Within r2SCAN, I on Si's site in diamond cubic Si (space group Fd-3m) (charge +1) (remark: rough, as its electronic state depends on the k-points) is found to have an I displacement from the ideal lattice site of 0.00 Å.